crystal; space group; theory; result
ZnHgCsF6; Imma; r2SCAN; "magnetic polarization J 0.072 T; spin polarization P at the Fermi energy -68 %"
Ba2CmWO6; C2/m; HSE06; theoretical band gap 0.8 eV